According to PET-OMAD-S+D3(BJ) (machine-learned potential), zirconium(IV) oxide (P42/nmc) (under +1.5% shear between [100] and [001]) has an E_strain of 0.403 meV per atom and a τ of 0.776 GPa.

According to GGA-PBEsol, cubic perovskite cesium calcium tribromide (Pm-3m) (+1% strain along [001], no Poisson relaxation) has an E_strain of 0.461 meV per atom and a uniaxial stress σ (positive in tension) of 0.473 GPa.

At the r²SCAN+rVV10 level, Sn3TeSe5 (R3) (-1.5% equibiaxial strain in (0001)) shows an E_strain of 4.847 meV per atom and a ⟨σ_∥⟩ (tension positive) of -1.937 GPa.

According to LDA, Ni8Sn (I4/mmm) (+3% biaxial strain in the (001) plane) (remark: doubtful) has an E_strain of 12.92 meV per atom and a ⟨σ_∥⟩ (tension positive) of 5.829 GPa.

According to r²SCAN, ordered ZnS0.4Se0.6 (Imm2) (-2.4% uniaxial strain parallel to [010]) has an E_strain of 3.530 meV per atom and a uniaxial stress σ (positive in tension) of -2.217 GPa.

According to SevenNet-0 (machine-learned potential), Pd3Cu5 (Cmmm) (+1.6% uniaxial strain parallel to [001]) has an E_strain of 0.854 meV per atom and a uniaxial stress σ (positive in tension) of 1.290 GPa.

At the r²SCAN level, ZnGa2GeN4 (I-42m) (+4.5% biaxial strain in the (001) plane) shows an E_strain of 32.64 meV per atom and a ⟨σ_∥⟩ (tension positive) of 9.782 GPa.

According to PBEsol+D3(BJ), Cs5AgCl4 (I4/mmm) (+1.6% uniaxial strain along [001], other dimensions held) has an E_strain of 1.025 meV per atom and a uniaxial stress σ (positive in tension) of 0.560 GPa.

According to r²SCAN-L, InGaN2 (P3m1) (-2% uniaxial strain along [0001]) has an E_strain of 3.559 meV per atom and a uniaxial stress σ (positive in tension) of -5.065 GPa.

According to optB86b-vdW, VMnAl2 (F-43m) (-1% uniaxial strain along [110]) has an E_strain of 0.654 meV per atom and a uniaxial stress σ (positive in tension) of -1.607 GPa.

According to r²SCAN, scheelite-type yttrium vanadate (-3% equibiaxial strain in (100)) has an E_strain of 15.57 meV per atom and a ⟨σ_∥⟩ (tension positive) of -7.108 GPa.

At the HSE level, monoclinic tungstia (P21/c) (-1% uniaxial strain parallel to [100]) (remark: doubtful) shows an E_strain of -0.080 meV per atom and a uniaxial stress σ (positive in tension) of 0.066 GPa.

According to r²SCAN, AgHg2BSe4 (I-4) ((001) biaxial strain, ε_∥ = +1.6%, ε_⊥ = 0) has an E_strain of 4.795 meV per atom and a ⟨σ_∥⟩ (tension positive) of 1.907 GPa.

According to GGA-PBEsol, brownmillerite barium indium oxide (+2.4% uniaxial strain parallel to [100]) has an E_strain of 2.573 meV per atom and a uniaxial stress σ (positive in tension) of 2.069 GPa.

At the MEAM (force field) level, zinc blende aluminium nitride (+4.5% uniaxial strain parallel to [001]) shows an E_strain of 7.856 meV per atom and a uniaxial stress σ (positive in tension) of 5.824 GPa.

At the SevenNet-l3i5+D3(BJ) (machine-learned potential) level, Ba2CuNiO4 (C2/m) ((001) biaxial strain, ε_∥ = -3%, ε_⊥ = 0) shows an E_strain of 19.27 meV per atom and a ⟨σ_∥⟩ (tension positive) of -7.003 GPa.

According to SevenNet-l3i5+D3(BJ) (machine-learned potential), Bi4As2Se3 (P-3m1) (-3% uniaxial strain along [1-100]) has an E_strain of 3.453 meV per atom and a uniaxial stress σ (positive in tension) of -1.322 GPa.

At the MACE-MPA-0 (machine-learned potential) level, V6Mo (R-3) (+1.5% equibiaxial strain in (0001)) shows an E_strain of 2.630 meV per atom and a ⟨σ_∥⟩ (tension positive) of 1.968 GPa.

At the PET-MAD-S 1.6 (machine-learned potential) level, Ga2Se2Te (I41md) (-4.5% equibiaxial strain in (110)) shows an E_strain of 19.32 meV per atom and a ⟨σ_∥⟩ (tension positive) of -2.582 GPa.

According to GGA-PBEsol, Ba2Rh2Zn (R-3m) ((0001) biaxial strain, ε_∥ = -2.4%, ε_⊥ = 0) (remark: doubtful: two programs disagree under PBEsol) has an E_strain of 1.521 meV per atom.

According to r²SCAN+D3(BJ), 4H-stannic sulfide (P63mc) (under +3.6% shear between [0001] and [1-100]) has an E_strain of 0.861 meV per atom and a τ of 0.321 GPa.

At the GGA-PBEsol level, Li2CdSnBr6 (R3) (-0.75% biaxial strain in the (10-10) plane) shows an E_strain of 0.355 meV per atom and a ⟨σ_∥⟩ (tension positive) of -0.285 GPa.

According to Stillinger-Weber (force field), zinc monoselenide (+3% strain along [111], no Poisson relaxation) has an E_strain of 6.927 meV per atom and a uniaxial stress σ (positive in tension) of 3.344 GPa.

According to r²SCAN, half-Heusler NbIrGe (+1.5% uniaxial strain parallel to [111]) has an E_strain of 3.152 meV per atom and a uniaxial stress σ (positive in tension) of 3.841 GPa.